With PBEsol, we obtain for a neutral Hf interstitial in Pb2HfTiO6 (P4mm) (30-atom cell, from the pure elements) (remark: doubtful: it includes the strain energy of another functional's geometry) a defect formation enthalpy ΔH_f of 1.92 eV.

With MACE-MPA-0 (machine-learned potential), we obtain for a neutral missing cadmium atom (site 2 of 2) in trigonal Cd2HgSe3 (P3m1) (24-atom supercell, referenced to the pure elements) a defect formation enthalpy ΔH_f of 2.27 eV.

With PBE, we obtain for a neutral N vacancy (next to 2 Nb and 4 Ti) in Ti4NbN5 (C2/m) (30-atom cell) a N(E) within ~0.4 eV of E_F of 0.453 states/eV per atom.

Calculations on trigonal HgZnSeTe (P3m1) with r2SCAN yield a volume per atom of 28.9 Å3/atom.